Simulation summary

CoAuGeSi (Pmn2$_1$, No. 31), (100) surface plane, 3.6 Å film by RPBE -> electron work function 4.34 eV
BaCoMnGe$_2$ (Fdd2, No. 43), (010) surface plane, 5.3 Å film by PW91 -> electron work function 2.82 eV
HgIn$_2$, (100)-oriented slab, about 9 Å thick, with Ag for the outermost Hg by vdW-DF-cx -> electron work function 3.78 eV
LaSbTe (P4/nmm, No. 129), (100) surface plane, 10.9 Å film by PBE -> electron work function 4.06 eV
Co (Fd$\bar{3}$m, No. 227), (111) surface plane, 9.4 Å film by PBEsol -> electron work function 5.13 eV [measured: Co (P63/mmc): work function = 5 eV (approximate mid-value of reported values)]
PtPb (P63/mmc), (10-10) surface, 11.2 Å film by PBEsol -> electron work function 4.12 eV
HfPd2, (110) film, about 10 Å thick, with Au for the outermost Pd by PBEsol -> electron work function 4.65 eV
ZrGeSb (P4/nmm), (100) surface, 3.8 Å film by PBE -> electron work function 4.00 eV